DFT results

## α-cristobalite SiO2 cut along the (101) plane and hydroxylated to 4.9 Q³ Si–OH groups per nm², etch step (*O)3SiF + COF2(g) → (*O)2SiF2 + *OCOF (COF2 breaking the Si-O back bond), A_cell = 1.63 nm²
r2SCAN+rVV10 results
computed electronic gap of the starting thin slab model, counting surface states: 6.68 eV
computed E_g of the thin slab at the TS, surface states included: 6.52 eV
computed E_g of the thin slab with adsorbed products, surface states included: 6.67 eV